ZrO₂(001) (monoclinic, clean surface), etch step HF(g) → F (on 1 Zr) + H (on 1 O), with the surface's Zr-O formed, and Zr-O parted (HF splitting its H-F bond, starting over Zr and O), computational cell spanning 1.07 nm² in the surface plane by r2SCAN+rVV10 (remark: the surface is metastable, as it has a lower form) -> ZPE(product) − ZPE(separated reactants) 0.11 eV
three-coordinated Si dangling-bond site (all three neighbours O) near the interface of SiO₂ on a Si(001) substrate, interface model 3, 3.6 Å into the amorphous SiO2 from interface 2, total charge 0, reaction: Si-H + NH3 → Si-NH2 + H2 by RPBE (remark: one path at one site in one model; the products have a lower arrangement; not checked against measurements) -> E_FS relative to isolated neutral passivated site + NH₃(g) 0.36 eV
In-Zn-O in the amorphous phase (In:Zn at. ratio 5:1), O atom (of a hydroxyl; neighbours Zn at 2.17 Å (which has 4 O), In at 2.20 Å (5 O), In at 2.34 Å (3 O); H at 1.009 Å; 1.01 Å from the defect) at interstitial H (charge -1; as a hydroxyl; nearest metals Zn at 2.2 Å, In at 2.4 Å, In at 2.5 Å, In at 2.7 Å and In at 3.1 Å) by HSE06 on r2SCAN geometries (remark: such values missed their lab check; a learned potential made the glass; the structure isn't a minimum in HSE06; it may ionize in a larger cell; metals trap two of the electrons, and in HSE06 such forms are almost never as stable as charge +1; includes a lasting rearrangement of the glass) -> oxygen-17 quadrupolar coupling C_Q -3.40 MHz, electric field gradient asymmetry parameter 0.86
hydrogen loss from adsorbed CH₃CCH₂ (CH₃CCH₂* → CH₃CCH* + H*) on the Si/Ti-terminated C54-TiSi₂(131) slab with bulk axes a < b < c by RPBE//rev-vdW-DF2 (remark: not checked against measurements) -> Δ_rE for separately adsorbed species -0.28 eV